Computed values

## clean TiN (100) facet, reaction SiH3(NSi2H6) → SiH2(NSi2H6)* + H* at a full inhibitor layer of aniline (bound by aniline → C6H6N* + ½ H2; 4.5 per nm²), 1.78 nm² periodic slab model
r²SCAN+rVV10 results
Si–H distance of the forming or breaking bond in the activated complex: 2.88 Å
Si–Ti distance of the forming or breaking bond in the activated complex: 2.91 Å
H–Ti distance of the forming or breaking bond in the activated complex: 1.78 Å

## clean (110) facet of W, reaction SiH3(NSi2H6) → SiH2(NSi2H6)* + H* at a full inhibitor layer of butanethiol (bound by BuSH → C4H9S* + ½ H2; 6.1 per nm²), less one molecule per cell,, 1.48 nm² periodic slab model
r²SCAN+rVV10 results
remark: other bonds change too; the reference layer relaxed to a lower form
Si–H distance of the forming or breaking bond in the activated complex: 1.91 Å
Si–W distance of the forming or breaking bond in the activated complex: 2.55 Å
H–W distance of the forming or breaking bond in the activated complex: 2.45 Å